r2SCAN predicts that GaPd₂Te (space group P2₁/c) has a theoretical band gap with spin-orbit coupling of 0.00 eV. r2SCAN gives V3Ru2Pt3 (space group Immm) a theoretical band gap with spin-orbit coupling of 0.00 eV. r2SCAN gives GaHfRu (space group P6̄2m) a theoretical band gap with spin-orbit coupling of 0.00 eV. r2SCAN predicts that Ca5AuSn4 (space group P4/mmm) has a theoretical band gap with spin-orbit coupling of 0.00 eV. r2SCAN predicts that Co₆HfSi₆ (space group P6/mmm) has a theoretical band gap with spin-orbit coupling of 0.00 eV. r2SCAN predicts that Ir₂PtY₃Zn₃ (space group P6̄2m) has a theoretical band gap with spin-orbit coupling of 0.00 eV. r2SCAN gives Fe₃Ni₄Pt (space group Pmma) a theoretical band gap with spin-orbit coupling of 0.00 eV. r2SCAN predicts that Ni₂PtZr (space group I4̄m2) has a theoretical band gap with spin-orbit coupling of 0.00 eV.